{"compound": "Mn2Cu4InAl", "space_group": "R-3m", "method": "r2SCAN", "formation energy [eV/atom]": -0.13}